First-principles data

PBE gives HfTi3O8 (space group C2/m) (-1.5% uniaxial strain along [010]) a hole mass (harmonic mean over directions) of 3.015 m_e. PBEsol gives ordered LiTa0.5Nb0.5O3 (space group No. 148) (-0.5% uniaxial strain along [11-20]) (remark: doubtful) a hole mass (harmonic mean over directions) of 1.682 m_e. PBEsol gives HgZnSiSe2S2 (space group No. 81) (-1.5% biaxial strain in the (110) plane) a hole mass (harmonic mean over directions) of 0.563 m_e, an energy relative to the unstrained cell of 3.308 meV/atom and a mean in-plane stress, positive in tension of -1.394 GPa. PBE gives Ag3CuI4 (space group P-43m) (+1.6% biaxial strain in the (110) plane) a hole mass (harmonic mean over directions) of 0.554 m_e, an energy relative to the unstrained cell of 2.138 meV/atom and a mean in-plane stress, positive in tension of 0.641 GPa. WC predicts that AcI3 (space group P63/m) has a hole mass (harmonic mean over directions) of 0.707 m_e. LDA predicts that Ga5InP6 (space group No. 156) (on the lattice of Ga5InAs6) has a hole mass (harmonic mean over directions) of 0.122 m_e. PBEsol predicts that RbThCuS3 (space group No. 63) (remark: doubtful) has a hole mass (harmonic mean over directions) of 0.949 m_e. GFN1-xTB (tight binding) gives TiSi6C7 (space group No. 160) (+1.5% uniaxial strain along [0001]) a hole mass (harmonic mean over directions) of 1.244 m_e, an energy relative to the unstrained cell of 2.655 meV/atom and a uniaxial stress, positive in tension of 5.013 GPa. vdW-DF-C09 predicts that ordered NaTa0.5Nb0.5O3 (space group No. 146) (remark: doubtful) has a hole mass (harmonic mean over directions) of 4.934 m_e. r2SCAN gives GeSc2Te4 (space group No. 67) (remark: doubtful: the gap is so narrow that the bands may be inverted) a hole mass (harmonic mean over directions) of 0.335 m_e. LDA gives LiNbO3-type ZnGeO3 (space group No. 161) a hole mass (harmonic mean over directions) of 2.537 m_e. PBEsol gives an ultrathin sheet of SnTe a hole mass (harmonic mean over directions) of 0.280 m_e. MS2 gives an ultrathin sheet of SnSSe (+2.25% uniaxial strain in its plane, at right angles to a shortest lattice vector, other dimensions held) a hole mass (harmonic mean over directions) of 0.404 m_e. r2SCAN gives Cd5HgS6 (space group No. 156) a hole mass (harmonic mean over directions) of 0.373 m_e. optB86b-vdW gives AlB3P4 (space group No. 38) a hole mass (harmonic mean over directions) of 0.499 m_e. PBEsol predicts that ordered Zr0.25Ti0.75O2 (space group No. 10) (-3% biaxial strain in the (100) plane) has a hole mass (harmonic mean over directions) of 4.195 m_e. LDA gives ordered Cd2PbSe0.5S2.5 (space group No. 156) a hole mass (harmonic mean over directions) of 1.144 m_e. PBE+D3 gives Cs2BaPbCl6 (space group No. 123) a hole mass (harmonic mean over directions) of 0.367 m_e. LDA gives ordered SnS0.5Te0.25Se0.25 (space group No. 6) (+1.2% biaxial strain in the (001) plane) a hole mass (harmonic mean over directions) of 1.300 m_e. PBE predicts that ordered MgS0.5Se0.5 (space group No. 123) (+1.5% uniaxial strain along [110], other dimensions held) has a hole mass (harmonic mean over directions) of 0.396 m_e, an energy relative to the unstrained cell of 1.754 meV/atom and a uniaxial stress, positive in tension of 1.800 GPa. WC predicts that ordered In0.5Ga0.5AlO3 (space group No. 146) (+2.4% biaxial strain in the (0001) plane) has a hole mass (harmonic mean over directions) of 1.633 m_e. PBE predicts that Sr3Nb2O8 (space group No. 166) (remark: doubtful) has a hole mass (harmonic mean over directions) of 2.273 m_e. r2SCAN predicts that YTaO4 (space group No. 65) has a hole mass (harmonic mean over directions) of 2.314 m_e. PBEsol gives Ge2Bi2SeTe4 (space group No. 8) (remark: doubtful: the gap is so narrow that the bands may be inverted) a hole mass (harmonic mean over directions) of 0.218 m_e. PBE predicts that MgSiO3 (space group No. 155) (+1.2% uniaxial strain along [1-100]) (remark: doubtful) has a hole mass (harmonic mean over directions) of 2.622 m_e. PBEsol gives alpha-quartz-type AlPO4 (+3% uniaxial strain along [11-20], other dimensions held) (remark: doubtful) a hole mass (harmonic mean over directions) of 3.972 m_e. PBE+D3(BJ) predicts that SnPtS4 (space group No. 156) (remark: doubtful) has a hole mass (harmonic mean over directions) of 1.299 m_e. r2SCAN predicts that ordered Sn0.5Ge0.5S0.25Se0.75 (space group No. 6) has a hole mass (harmonic mean over directions) of 0.571 m_e. PBE predicts that LuGaO3 (space group No. 12) (remark: doubtful) has a hole mass (harmonic mean over directions) of 1.216 m_e. PBEsol predicts that an ultrathin sheet of ordered Sn0.5Ge0.5Sb2Te4 has a hole mass (harmonic mean over directions) of 0.350 m_e. MS2 gives CsO3Cl (space group No. 31) (remark: doubtful) a hole mass (harmonic mean over directions) of 7.180 m_e. PBE predicts that NiSnP2O8 (space group C2/m) (remark: doubtful) has a hole mass (harmonic mean over directions) of 7.369 m_e.